| Crystal | Space group | Functional | Computed band-gap energy [eV] |
|---|---|---|---|
| Zn3Be2SSe4 | #160 | r2SCAN+D3(BJ) | 2.59 |